crystal & space group & system & functional & remark & formation energy from the elements [eV/atom] \\
\hline
Mg$_{2}$O$_{7}$SrTi$_{2}$ & No. 8 & ordered Cm structure with 50% unlike-atom pairs & SevenNet-0 (machine-learned potential) & - & -2.92 \\
AlCeMg$_{3}$Ni & No. 63 & - & MS1 & doubtful: it includes the strain energy of another functional's geometry & -0.11 \\